Calculated properties

Task: estimate the DFT (r2SCAN) result for LaNiBi [#216].
Answer: square root of the per-axis mean-square displacement (MSD) of La at 0 K 0.034 Å, square root of the per-axis mean-square displacement (MSD) of Ni at 0 K 0.054 Å and square root of the per-axis mean-square displacement (MSD) of Bi at 0 K 0.032 Å

Task: estimate the DFT (r2SCAN) result for Zr2Pt2InSb [#122].
Answer: square root of the per-axis mean-square displacement (MSD) of Zr at 0 K 0.034 Å, square root of the per-axis mean-square displacement (MSD) of Pt at 0 K 0.029 Å, square root of the per-axis mean-square displacement (MSD) of In at 0 K 0.034 Å and square root of the per-axis mean-square displacement (MSD) of Sb at 0 K 0.033 Å

Task: estimate the DFT (r2SCAN) result for CaZnAsF [#129].
Answer: square root of the per-axis mean-square displacement (MSD) of Ca at 0 K 0.053 Å, square root of the per-axis mean-square displacement (MSD) of Zn at 0 K 0.048 Å, square root of the per-axis mean-square displacement (MSD) of As at 0 K 0.042 Å and square root of the per-axis mean-square displacement (MSD) of F at 0 K 0.062 Å

Task: estimate the r²SCAN+U result for maricite sodium iron phosphate.
Answer: square root of the per-axis mean-square displacement (MSD) of Na at 0 K 0.064 Å, square root of the per-axis mean-square displacement (MSD) of Fe at 0 K 0.043 Å, square root of the per-axis mean-square displacement (MSD) of P at 0 K 0.040 Å and square root of the per-axis mean-square displacement (MSD) of O at 0 K 0.057 Å

Q: What does DFT (r2SCAN) give for ZnSc2S4 [Fd-3m]?
A: The square root of the per-axis mean-square displacement (MSD) of Zn at 0 K is 0.047 Å, the square root of the per-axis mean-square displacement (MSD) of Sc at 0 K is 0.047 Å and the square root of the per-axis mean-square displacement (MSD) of S at 0 K is 0.050 Å.

Task: estimate the r²SCAN+rVV10 result for MnGeSe3 [R-3].
Answer: square root of the per-axis mean-square displacement (MSD) of Mn at 0 K 0.048 Å, square root of the per-axis mean-square displacement (MSD) of Ge at 0 K 0.043 Å and square root of the per-axis mean-square displacement (MSD) of Se at 0 K 0.046 Å

Task: estimate the DFT (r2SCAN) result for TaFeRuGa [#216].
Answer: square root of the per-axis mean-square displacement (MSD) of Ta at 0 K 0.026 Å, square root of the per-axis mean-square displacement (MSD) of Fe at 0 K 0.037 Å, square root of the per-axis mean-square displacement (MSD) of Ru at 0 K 0.030 Å and square root of the per-axis mean-square displacement (MSD) of Ga at 0 K 0.037 Å

Task: estimate the DFT (r2SCAN) result for olivine-type Mg2SiS4 [#62].
Answer: square root of the per-axis mean-square displacement (MSD) of Mg at 0 K 0.061 Å, square root of the per-axis mean-square displacement (MSD) of Si at 0 K 0.048 Å and square root of the per-axis mean-square displacement (MSD) of S at 0 K 0.052 Å

Q: What does r²SCAN+rVV10 give for AlSe [P63/mmc]?
A: The square root of the per-axis mean-square displacement (MSD) of Al at 0 K is 0.055 Å and the square root of the per-axis mean-square displacement (MSD) of Se at 0 K is 0.046 Å.

Q: What does DFT (r2SCAN) give for ThRhGa [P-62m]?
A: The square root of the per-axis mean-square displacement (MSD) of Th at 0 K is 0.031 Å, the square root of the per-axis mean-square displacement (MSD) of Rh at 0 K is 0.040 Å and the square root of the per-axis mean-square displacement (MSD) of Ga at 0 K is 0.043 Å.

Task: estimate the DFT (r2SCAN) result for teepleite (Na2[B(OH)4]Cl).
Answer: square root of the per-axis mean-square displacement (MSD) of Na at 0 K 0.068 Å, square root of the per-axis mean-square displacement (MSD) of H at 0 K 0.139 Å, square root of the per-axis mean-square displacement (MSD) of B at 0 K 0.058 Å, square root of the per-axis mean-square displacement (MSD) of O at 0 K 0.066 Å and square root of the per-axis mean-square displacement (MSD) of Cl at 0 K 0.060 Å

Task: estimate the r²SCAN+U+rVV10 result for Mn5SnO12 [C2/m].
Answer: square root of the per-axis mean-square displacement (MSD) of Mn at 0 K 0.036 Å, square root of the per-axis mean-square displacement (MSD) of Sn at 0 K 0.037 Å and square root of the per-axis mean-square displacement (MSD) of O at 0 K 0.051 Å

Task: estimate the DFT (r2SCAN) result for magnesium nitrate [#205].
Answer: square root of the per-axis mean-square displacement (MSD) of Mg at 0 K 0.057 Å, square root of the per-axis mean-square displacement (MSD) of N at 0 K 0.055 Å and square root of the per-axis mean-square displacement (MSD) of O at 0 K 0.070 Å

Task: estimate the DFT (r2SCAN) result for FePSe [P21/c].
Answer: square root of the per-axis mean-square displacement (MSD) of Fe at 0 K 0.034 Å, square root of the per-axis mean-square displacement (MSD) of P at 0 K 0.043 Å and square root of the per-axis mean-square displacement (MSD) of Se at 0 K 0.033 Å

Task: estimate the DFT (r2SCAN) result for PbAlO(BO3) [#62].
Answer: square root of the per-axis mean-square displacement (MSD) of Pb at 0 K 0.032 Å, square root of the per-axis mean-square displacement (MSD) of Al at 0 K 0.045 Å, square root of the per-axis mean-square displacement (MSD) of B at 0 K 0.051 Å and square root of the per-axis mean-square displacement (MSD) of O at 0 K 0.053 Å

Q: What does DFT (r2SCAN) give for ordered Cd0.5Zn0.5S [#33]?
A: The square root of the per-axis mean-square displacement (MSD) of Cd at 0 K is 0.045 Å, the square root of the per-axis mean-square displacement (MSD) of Zn at 0 K is 0.048 Å and the square root of the per-axis mean-square displacement (MSD) of S at 0 K is 0.051 Å.

Task: estimate the DFT (r2SCAN) result for MgZrPd2Sb2 [I-42d].
Answer: square root of the per-axis mean-square displacement (MSD) of Mg at 0 K 0.060 Å, square root of the per-axis mean-square displacement (MSD) of Zr at 0 K 0.035 Å, square root of the per-axis mean-square displacement (MSD) of Pd at 0 K 0.037 Å and square root of the per-axis mean-square displacement (MSD) of Sb at 0 K 0.034 Å

Q: What does r²SCAN+rVV10 give for ZnBeTe2 [#115]?
A: The square root of the per-axis mean-square displacement (MSD) of Zn at 0 K is 0.047 Å, the square root of the per-axis mean-square displacement (MSD) of Be at 0 K is 0.072 Å and the square root of the per-axis mean-square displacement (MSD) of Te at 0 K is 0.038 Å.

Task: estimate the DFT (r2SCAN) result for eulytine (bismuth orthosilicate).
Answer: square root of the per-axis mean-square displacement (MSD) of Bi at 0 K 0.031 Å, square root of the per-axis mean-square displacement (MSD) of Si at 0 K 0.041 Å and square root of the per-axis mean-square displacement (MSD) of O at 0 K 0.062 Å

Q: What does DFT (r2SCAN) give for Y2CuInS4 [#63]?
A: The square root of the per-axis mean-square displacement (MSD) of Y at 0 K is 0.040 Å, the square root of the per-axis mean-square displacement (MSD) of Cu at 0 K is 0.051 Å, the square root of the per-axis mean-square displacement (MSD) of In at 0 K is 0.059 Å and the square root of the per-axis mean-square displacement (MSD) of S at 0 K is 0.053 Å.

Task: estimate the r²SCAN+rVV10 result for WSeS [P-6m2].
Answer: square root of the per-axis mean-square displacement (MSD) of W at 0 K 0.027 Å, square root of the per-axis mean-square displacement (MSD) of Se at 0 K 0.035 Å and square root of the per-axis mean-square displacement (MSD) of S at 0 K 0.043 Å

Q: What does DFT (r2SCAN) give for Cu2C3S3 [#2]?
A: The square root of the per-axis mean-square displacement (MSD) of Cu at 0 K is 0.055 Å, the square root of the per-axis mean-square displacement (MSD) of C at 0 K is 0.054 Å and the square root of the per-axis mean-square displacement (MSD) of S at 0 K is 0.052 Å.

Q: What does DFT (r2SCAN) give for Mo3Al8 [C2/m]?
A: The square root of the per-axis mean-square displacement (MSD) of Mo at 0 K is 0.031 Å and the square root of the per-axis mean-square displacement (MSD) of Al at 0 K is 0.049 Å.

Task: estimate the r²SCAN+rVV10 result for PtTe [#166].
Answer: square root of the per-axis mean-square displacement (MSD) of Pt at 0 K 0.031 Å and square root of the per-axis mean-square displacement (MSD) of Te at 0 K 0.036 Å